{"compound": "MnVB4", "space_group": "#191", "method": "r²SCAN", "interband ε2 (3 eV)": 13, "interband ε2 (5 eV)": 7.4}
{"compound": "SrIr4Bi12", "space_group": "Im-3", "method": "r²SCAN+rVV10", "interband ε2 (0.5 eV)": 39, "interband ε2 (0.75 eV)": 17, "interband ε2 (1 eV)": 23, "interband ε2 (1.25 eV)": 28, "interband ε2 (1.5 eV)": 37, "interband ε2 (2 eV)": 33}
{"compound": "Er5Si3", "space_group": "#193", "method": "r²SCAN", "interband ε2 (3 eV)": 12, "interband ε2 (5 eV)": 9.0}
{"compound": "CuSbTe", "space_group": "#62", "method": "r²SCAN+rVV10", "interband ε2 (3 eV)": 16, "interband ε2 (5 eV)": 9.8}
{"compound": "InZn2Pd5Ca2", "space_group": "#127", "method": "r²SCAN", "interband ε2 (0.5 eV)": 47, "interband ε2 (0.75 eV)": 34, "interband ε2 (1 eV)": 47, "interband ε2 (1.25 eV)": 34, "interband ε2 (1.5 eV)": 21, "interband ε2 (2 eV)": 11}
{"compound": "BaGaGe", "space_group": "P-6m2", "method": "r²SCAN", "interband ε2 (0.5 eV)": 0.97, "interband ε2 (0.75 eV)": 4.7, "interband ε2 (1 eV)": 18, "interband ε2 (1.25 eV)": 10, "interband ε2 (1.5 eV)": 8.4, "interband ε2 (2 eV)": 14}
{"compound": "Ni2CoTi3", "space_group": "#123", "method": "r²SCAN", "interband ε2 (3 eV)": 23, "interband ε2 (5 eV)": 12}
{"compound": "Sn2IrSr", "space_group": "#11", "method": "r²SCAN", "interband ε2 (0.5 eV)": 40, "interband ε2 (0.75 eV)": 34, "interband ε2 (1 eV)": 26, "interband ε2 (1.25 eV)": 20, "interband ε2 (1.5 eV)": 15, "interband ε2 (2 eV)": 12}
{"compound": "Sn2Mg4Ba", "space_group": "#136", "method": "r²SCAN", "interband ε2 (0.5 eV)": 40, "interband ε2 (0.75 eV)": 36, "interband ε2 (1 eV)": 21, "interband ε2 (1.25 eV)": 24, "interband ε2 (1.5 eV)": 28, "interband ε2 (2 eV)": 26}
{"compound": "MoV5Sb2", "space_group": "#115", "method": "r²SCAN", "interband ε2 (0.5 eV)": 64, "interband ε2 (0.75 eV)": 44, "interband ε2 (1 eV)": 39, "interband ε2 (1.25 eV)": 44, "interband ε2 (1.5 eV)": 43, "interband ε2 (2 eV)": 36}
{"compound": "SnPt2SrGe", "space_group": "#129", "method": "r²SCAN", "interband ε2 (0.5 eV)": 42, "interband ε2 (0.75 eV)": 36, "interband ε2 (1 eV)": 36, "interband ε2 (1.25 eV)": 27, "interband ε2 (1.5 eV)": 22, "interband ε2 (2 eV)": 15}
{"compound": "ScNiP", "space_group": "P21/m", "method": "r²SCAN", "interband ε2 (3 eV)": 16, "interband ε2 (5 eV)": 9.7}
{"compound": "ZnScSi", "space_group": "#194", "method": "r²SCAN", "interband ε2 (3 eV)": 14, "interband ε2 (5 eV)": 11}
{"compound": "RuSc2Y", "space_group": "#123", "method": "r²SCAN", "interband ε2 (0.5 eV)": 44, "interband ε2 (0.75 eV)": 43, "interband ε2 (1 eV)": 34, "interband ε2 (1.25 eV)": 30, "interband ε2 (1.5 eV)": 22, "interband ε2 (2 eV)": 16}
{"compound": "AlCu4La2Si3", "space_group": "#115", "method": "r²SCAN", "interband ε2 (3 eV)": 13, "interband ε2 (5 eV)": 9.3}
{"compound": "AuPd3Sr2Ge4", "space_group": "#115", "method": "r²SCAN", "interband ε2 (3 eV)": 5.3, "interband ε2 (5 eV)": 6.9}